Task: estimate the PBEsol, with HSE06's band energies result for CuZn2AlSe4 [No. 121].
Answer: p-type weighted mobility 51 cm²/Vs and hole mobility perpendicular to the c axis in a tetragonal, trigonal or hexagonal crystal 58 cm²/Vs